First-principles data

ZrNiGe [#62] by r2SCAN+rVV10 => DOS near E_F (about ±0.4 eV) 0.427 states/eV per atom
Au2In3Sb [#115] by WC => DOS near E_F (about ±0.4 eV) 0.361 states/eV per atom
ZrNb2Al [#123], neutral interstitial Nb (Nb_i), 32-atom cell by r2SCAN+SOC => DOS near E_F (about ±0.4 eV) 0.748 states/eV per atom
MoPt5 [#189], neutral Pt-site vacancy (V_Pt) (next to 3 Mo and 9 Pt), 36-atom cell by r2SCAN+SOC => DOS near E_F (about ±0.4 eV) 0.955 states/eV per atom
BiIn2Sb3Te9 [#1] by r2SCAN-L => DOS near E_F (about ±0.4 eV) 0.234 states/eV per atom
LaSn2Sb [#123] by mBEEF => DOS near E_F (about ±0.4 eV) 0.586 states/eV per atom
orthorhombic Cu2GeSe3, Cd-for-Ge substitution (Cd_Ge), 1 in 5 by GGA-PBEsol (remark: doubtful: it relaxed to a cell whose proportions differ from the given one's by over 8%) => DOS near E_F (about ±0.4 eV) 0.303 states/eV per atom
U2N2Te [#164], neutral U-site vacancy (V_U), 30-atom cell by GGA-PBEsol => DOS near E_F (about ±0.4 eV) 1.647 states/eV per atom, spin polarisation near the Fermi level 69.87 %, net magnetic moment of the simulation cell (spin only) 17.34 Bohr magnetons, maximum local spin moment 1.341 Bohr magnetons